{"formula": "free-standing (001) slab of monoclinic (P21/c) Hf0.5Zr0.5O2 with 6 cation layers", "case": "Hf/Zr alternating plane by plane, after adsorption of 2 NH3 per side per 27 Å² cell", "xc": "r2SCAN+rVV10", "remark": "not checked against measurements; sensitive to the arrangement of H", "average M–O_3c bond length at the higher-vacuum-level surface [angstrom]": 2.11, "average partial charge (Bader) of O with cation coordination number 3 at the higher-vacuum-level termination [e]": -1.31, "average bond length of OH bonded to 2 cations on the surface with the higher vacuum level [angstrom]": 2.15, "⟨q_Bader⟩ for OH coordinated by 2 cations on the higher-E_vac surface [e]": -0.72}
{"formula": "the gas-phase reaction InH2(OEt) → InH3 + MeCHO", "xc": "r2SCAN-D4//PBE0-D3(BJ)", "remark": "not checked against measurements; the saddle lies below the separated products", "enthalpy of activation at 298 K (one step) [kJ/mol]": 91.7}
{"formula": "B4 C1", "sg": "Cm, #8", "case": "Cl_C defect, substitutional site 2a, coordination number 4 with B ligands, mean bond length at the site 1.56 Å", "xc": "HSE", "closest chlorine–boron distance, charge state 0 [angstrom]": 1.85, "Cl displacement from the ideal lattice site, charge state 0 [angstrom]": 0.27, "closest chlorine–boron distance, charge state -2 [angstrom]": 1.85, "Cl displacement from the ideal lattice site, charge state -2 [angstrom]": 0.27}
{"formula": "V_O defect in amorphous In-Ga-Zn oxide, In/Ga/Zn = 1/2/1", "case": "171-atom supercell, sample 2, EF at the CBM, referenced to ½O2", "xc": "HSE", "remark": "a learned potential made the glass; not checked against measurements", "formation energy of the energetically most favourable site, charge 0 [eV]": 2.53}
{"formula": "the aqueous cleavage of the Si-O bond of Si(OSiH3)F2-OSiH3 (a cluster model of SiO2) by HF", "case": "2 further explicit waters, etchant at 1 mol/L, associative path", "xc": "DLPNO-CCSD(T)/CBS//B3LYP-D4 plus ωB97M-V/SMD solvation", "remark": "this method missed its lab check; in ωB97M-V/SMD it lies below a neighboring minimum, so is no barrier from that side", "relative Gibbs energy of TS2 (hydrogen transfer, 25 °C, separated reactants as zero) [kJ/mol]": 43.9, "Gibbs free energy of TS3 (Si-O bond cleavage) relative to the separated reactants at 25 °C [kJ/mol]": 46.3}
{"formula": "Li and Al co-doped wurtzite ZnO (4.17% and 4.17% of cation sites, respectively)", "case": "fully relaxed, single Zn44Li2Al2O48 SQS", "xc": "HSE", "remark": "not checked against measurements", "a-axis lattice parameter [angstrom]": 3.237, "c-axis lattice parameter [angstrom]": 5.198}
{"formula": "wurtzite ZnO", "sg": "P63mc", "case": "Sn on Zn's site, charge +1, spin 1/2, about C3v symmetry, nucleus: Zn with 4 O at 1.94 to 2.05 Å, 3.29 Å from the atom with the most spin, mean of 3 alike", "xc": "HSE", "remark": "probably depends on the cell's size; the isotropic part lacks core polarization", "⁶⁷Zn A-tensor principal value closest to zero [MHz]": 15.7, "intermediate-magnitude principal value of the ⁶⁷Zn hyperfine tensor [MHz]": 15.8, "⁶⁷Zn HFC tensor eigenvalue of greatest magnitude [MHz]": 16.6}
{"formula": "0.25 ML O(hcp)/Ru(0001)-(2×2)", "case": "surface Ru atom (bonded to O and 9 Ru, and to F of the adsorbate; 1.1 Å below the adsorbate-free surface's top heavy atom; one of 2 alike) beside reacted hexafluorobutadiene (split into F (on Ru) and C4F5 (on O and Ru)), at a coverage of 0.99/nm²", "xc": "r2SCAN+rVV10", "remark": "other products may be lower", "d_Ru-O [angstrom]": 2.01, "shortest Ru–Ru bond [angstrom]": 2.54, "largest bond length d(Ru–Ru) [angstrom]": 2.87, "Ru–F bond length to the adsorbate [angstrom]": 2.15}
{"formula": "the aqueous equilibrium [Ge(OH)4] + H2O2 ⇌ [Ge(HO2)(OH)3(H2O)]", "case": "ligand, in any protonation state: peroxide", "xc": "LC-ωPBE-D3(BJ)/SMD//B3LYP-D4 with no outer waters", "remark": "not checked against measurements, and ωB97M-V/SMD's mean absolute error on binding constants is 8.1 log units", "common logarithm of the reaction equilibrium constant at 25 °C": -7.4}
{"formula": "gas-phase reaction InBr3(NCMe) → InBr3 + MeCN", "case": "NCMe: acetonitrile", "xc": "CCSD(T)//PBE0-D3(BJ)", "BDE at 298 K [kJ/mol]": 79.7}
{"formula": "Ga1 In1 O4 Zn1", "sg": "R3m, #160", "case": "Be_In defect, chemically ordered cell, 1E20 defects/cc, each of charge -1, Be relaxes away from the substitutional site, carrier scattering of phonons omitted", "xc": "HSE06 (partly with r2SCAN force constants) + T-matrix and Boltzmann transport", "remark": "the same calculation in r2SCAN missed its lab check on dopants that give free carriers; the defect's scattering is probably a little low; the real, disordered material conducts heat much less well", "mean phonon-defect scattering rate at 0.5 THz (force-constant perturbation only) [ns⁻¹]": 0.017, "mean phonon-defect scattering rate at 1 THz (force-constant perturbation only) [ns⁻¹]": 0.29, "mean phonon-defect scattering rate at 1.5 THz (force-constant perturbation only) [ns⁻¹]": 1.5, "mean phonon-defect scattering rate at 2 THz (force-constant perturbation only) [ns⁻¹]": 6.3, "mean phonon-defect scattering rate at 3 THz (force-constant perturbation only) [ns⁻¹]": 64, "mean phonon-defect scattering rate at 4 THz (force-constant perturbation only) [ns⁻¹]": 96}
{"formula": "Al3 Ti1", "sg": "I4/mmm, #139", "case": "W_Al defect, most favorable crystallographically distinct site, rich conditions limited only by the pure elements or spontaneous vacancies, no other intermetallics or compounds included", "xc": "optB86b-vdW on r2SCAN geometries", "remark": "not checked against measurements", "dissolution energy of W from bulk W (Ti-rich) [eV]": 0.71, "dissolution energy of W from bulk W (Al-rich) [eV]": 1.24}
{"formula": "Nb(Hf) substitutional point defect at the 180° domain wall with (010) wall plane in FE orthorhombic Pca2_1 HfO2", "case": "tetragonal mode preserved across the wall, polar layers in registry, charge state +1, defect at (0, 0, 0) in the nonpolar parent cell, one defect per 53 Å² of wall", "xc": "LDA on r2SCAN+rVV10 geometries", "remark": "not checked against measurements; uncorrected for its images' field, which can attract the wall", "defect–domain-wall binding energy (positive = attractive) [eV]": 0.193, "absolute domain-to-domain energy difference of the defect [eV]": 0.002}
{"formula": "Sn-substituted Pca2₁ ZrO2, 25% of cation sites", "case": "σ = 0, one Zr24Sn8O64 SQS supercell, coherent polarization reversal with polar/spacer layer exchange", "xc": "HSE06 on r2SCAN+rVV10 geometries", "calculated band gap (at the transition state) [eV]": 5.39}
{"formula": "gallium zinc oxide (amorphous, 1 Ga per 5 Zn)", "case": "Zn atom (neighbours O at 1.94, 1.96, 2.00 and 2.09 Å; nearest metal Ga at 2.86 Å; 4.67 Å from the defect) at an O vacancy holding one H (charge 0; as H on metal; the missing O was bonded to 1 Ga and 3 Zn; nearest metals Ga at 1.7 Å, Zn at 2.1 Å, Zn at 2.1 Å, Zn at 2.5 Å and Ga at 3.2 Å)", "xc": "HSE06 on r2SCAN geometries", "remark": "a learned potential made the glass; this form is never the stable one in HSE06", "integrated s spin density within the atom's PAW sphere [electrons]": 0.001, "p contribution to the atom's net spin in its projector augmented-wave (PAW) sphere [electrons]": 0.001, "atomic d spin population ρd within the PAW radius [electrons]": 0.001}
{"formula": "two-layer ZrSe2 with antiparallel alignment and atomic planes ordered AbC AcB from bottom to top", "case": "P⊥ = 2 GPa, sites bottom → top, anions uppercase", "xc": "DFT-LDA", "remark": "not checked against measurements; rough, as the gap is nearly or fully closed", "valence-band maximum (VBM) vs. vacuum above the slab [eV]": -5.545, "conduction-band minimum (CBM) measured from the upper-surface vacuum level [eV]": -5.401}
{"formula": "dissociation of adsorbed SiI into adsorbed I and Si on Si-terminated tetragonal WSi2(112)", "xc": "harmonic transition-state theory on rev-vdW-DF2", "remark": "this method missed its lab check on barriers", "200 °C forward rate constant, log10(k/s⁻¹)": 11.9, "300 °C forward rate constant, log10(k/s⁻¹)": 11.9, "400 °C forward rate constant, log10(k/s⁻¹)": 12.0, "log10(k_rev/s⁻¹) at 300 °C, per site at unit coverages": 6.8}
{"formula": "c-BAs", "case": "O_i defect, 1 × 10²⁰ neutral defects per cubic centimeter", "xc": "PBEsol (partly with r2SCAN force constants) + T-matrix and Boltzmann transport", "remark": "the same calculation in r2SCAN missed its lab check; from a small supercell, whose images affect the defect strongly; rough, as an atom is too loosely held to be harmonic", "lattice thermal conductivity at 300 K with a boundary scattering length of 20 nm [W/mK]": 19.8, "lattice thermal conductivity at 300 K with a boundary scattering length of 100 nm [W/mK]": 58.2, "lattice thermal conductivity at 300 K with a boundary scattering length of 1000 nm [W/mK]": 131}
{"formula": "the gas-phase abstraction ZrF4 + H → ZrF3 + HF", "xc": "transition-state theory with Eckart tunneling on PBE0-D3(BJ)//ωB97X-D3(BJ)", "remark": "not checked against measurements", "log10(k∞/cm³ molecule⁻¹ s⁻¹) at 100 °C": -22.1, "log10(k∞/cm³ molecule⁻¹ s⁻¹) at 200 °C": -19.5, "log10(k∞/cm³ molecule⁻¹ s⁻¹) at 300 °C": -17.8, "log10(k∞/cm³ molecule⁻¹ s⁻¹) at 400 °C": -16.6}
{"formula": "Ga1 Sb1", "sg": "F-43m, #216", "case": "(111) lamella of four hexagonal-stacked layers, both interfaces combined, period 57 Å", "xc": "TASK on r2SCAN geometries", "remark": "not checked against measurements; a shift away from the gap comes only from the repetition", "calculated band-gap shrinkage [eV]": 0.029, "VBM shift relative to the perfect crystal [eV]": 0.044, "E_CBM − E_CBM(perfect crystal) [eV]": 0.016}
{"formula": "neutral complex [Ta(C5HF6O2)(OH)4] in water", "case": "distorted octahedral, singlet, ligand bound by 2 carbonyl O; ligand, in any protonation state: hexafluoroacetylacetonate", "xc": "ωB97M-V/SMD//B3LYP-D4 with no outer waters", "IAO charge on Ta [e]": 1.99, "intrinsic atomic orbital charge on the hexafluoroacetylacetonate ligand [e]": -0.52, "average OH ligand charge (IAO) [e]": -0.37, "q_IAO(most positive H) [e]": 0.423}
{"formula": "diamond cubic Si", "sg": "Fd-3m", "case": "vacancy of Si next to interstitial O, net spin 1 μB at charge +1 and 0 μB at charge 0", "xc": "DD-r2SCAN", "remark": "a lower electronic state was found; such values missed their lab check", "vertical PL energy, conduction band electron captured by the defect at q = +1 [eV]": 0.76, "optical ionization energy (vertical) for hole detrapping from charge +1 [eV]": 0.39}
{"formula": "step from cyclo[C(CHC)CCHCHCH]* and O* (initial state) to cyclo[C(CHC)CCCHCH]* and OH* (final state) on the Ir(111) facet", "xc": "RPBE//rev-vdW-DF2", "remark": "not checked against measurements", "reaction energy E_rxn, non-interacting separate adsorbates [eV]": 0.28}
{"formula": "zinc-blende GaP", "case": "Na_Ga defect, charge state -2", "xc": "HSE", "remark": "its small supercell probably lowers the symmetry", "direction-independent on-site spring constant k of sodium [eV/Å²]": 5.7}